{"compound": "FePtPd2Ni4", "space_group": "Pmmm", "system": "Au substituting for Ni (next to 4 Ni, 4 Pd and 4 Pt), 1 in 16", "method": "PET-OMat-S (machine-learned potential)", "substitutional energy [eV]": 0.32}